Computed values

Calculations on InI in Fm-3m, #225 with r²SCAN+rVV10 yield a density of 4.93 g/cm³ and a cohesive energy of 2.51 eV/atom. When InI (Cmcm) is measured, the cohesive energy is 2.35 eV per atom. When InI (orthorhombic, Cmcm) is measured, the density is 5.32 g/cm³ (298 K).
With DFT-PBE, we obtain for YBiSe in P4/nmm, #129 (wavelength: 633, thickness: 10) a least plasma energy over polarisations of 0.64 eV, a reflectance at 633 nm of 42 %, a plasmonic quality −ε1/ε2 at 633 nm of 0.00, a lightness L* of 72, a redness a* of 0.00 and a yellowness b* of 4.
Calculations on Cs2GeBr2F4 in I4/mmm, #139 with DFT-HSE06 yield a calculated least direct gap of 5.01 eV.
With r²SCAN+rVV10, we obtain for Ag2Se in P2_1/c, #14 a density of 8.22 g/cm³, a cohesive energy of 3.12 eV/atom and a states at Fermi level of 0.009 per eV per atom. As measured, Ag2Se (P212121) has a cohesive energy of 2.91 eV per atom (heats of formation). As measured, Ag2Se (α, orthorhombic, P212121) has a density of 8.24 g/cm³ (X-ray).
Calculations on tetragonal Sr2MgWO6 with DFT-r2SCAN yield an electronic permittivity of 4.05, a lowest optical vibration at Γ of 25 cm⁻¹, a highest vibration at Γ, with the longitudinal shift of 853 cm⁻¹ and a mean frequency of the polar vibrations of 179 cm⁻¹.
With r²SCAN+rVV10, we obtain for NaPb2SbTe4 in Cm, #8 (remark: without LO-TO splitting) a highest zone-center phonon of 147 cm⁻¹.
With DFT-r2SCAN, we obtain for K2PtH2 in Fddd, #70 a calculated band gap of 1.55 eV.
With DFT-r2SCAN, we obtain for Nb2CH in P3m1, #156 a volume of 11.2 Å³ per atom.
With DFT-r2SCAN, we obtain for Li5PdCuSi2 in P3m1, #156 a volume of 13.8 Å³ per atom.
Calculations on Hf2Zn in I4/mmm, #139 with anisotropic Eliashberg theory in PBEsol yield a superconducting temperature by anisotropic Eliashberg theory of 0.6 K.
With r²SCAN+rVV10, we obtain for NaTa3S6 in R32, #155 a density of 5.99 g/cm³, an energy above competing phases of -1 meV/atom, a cohesive energy of 5.79 eV/atom and a states at Fermi level of 0.43 per eV per atom.
With DFT-r2SCAN, we obtain for Zr3C2N in I4/mmm a formation energy of -1.36 eV per atom.
Calculations on CaPdIn in P-62m with r²SCAN, from the optical spectrum yield a plasma energy of the free electrons of 4.54 eV.
With DFT-r2SCAN, we obtain for Cs2MoO2F4 in Cm, #8 an electronic permittivity by r2SCAN of 2.54.
With r²SCAN+rVV10, we obtain for KNaC6Cl in R3m, #160 a magnetic moment of 0.00 μB per atom.
With DFT-r2SCAN, we obtain for CuSeS in Pca2_1, #29 a formation energy of -0.14 eV per atom.
Calculations on ordered In1.5Ga0.5SbSe2 in R3m, #160 with r²SCAN+rVV10 yield a magnetic moment of 0.00 μB per atom.
Calculations on K2(ClF4)(HF2) in C2/m, #12 with DFT-HSE06 yield a formation energy of -1.77 eV per atom.
With DFT-r2SCAN, we obtain for Ba3YSb2O9 in P-3m1 a volume of 15.1 Å³ per atom.
Calculations on La2Ni3 in Cmce, #64 with DFT-r2SCAN yield a density of 7.95 g/cm³, an energy above competing phases of 3 meV/atom, a cohesive energy of 4.63 eV/atom and a states at Fermi level of 0.84 per eV per atom.
With PBEsol, for the best-conducting or the mean polarisation, we obtain for fluorite-type PtGa2 (wavelength: 633, thickness: 10) (remark: above a zero of ε1 at 2.69 eV that is too damped to count) an energy of the lowest plasmon for the best-conducting or the mean polarisation of 14.48 eV.
With DFT-r2SCAN, we obtain for LiBa4Sb3O12 in Im-3m, #229 a density of 6.61 g/cm³, an energy above competing phases of -41 meV/atom and a cohesive energy of 4.95 eV/atom.
With Boltzmann equation in r²SCAN, we obtain for La2YbS4 in I-42d (temperature: 300) a mean lattice thermal conductivity in r2SCAN at 300 K of 1.3 W/(m K).
Calculations on PbZrO3 in R3c with r²SCAN, of the electrons alone, at long wavelengths yield a refractive index of 2.346 and a birefringence of 0.053. Experiment gives PbZrO3 (Pbam) a refractive index of 2.16 (at 589 nm, least principal value).